Simulation summary

compound & space group & theory & mixing energy relative to Al$_{4}$Sb$_{3}$Bi and Al$_{4}$As$_{3}$Bi in the P$\bar{4}$m2 structure [meV atom⁻¹] \\
\hline
tetragonal Al$_{8}$SbAs$_{5}$Bi$_{2}$ & I$\bar{4}$2m & GGA-PBE & 10.17 \\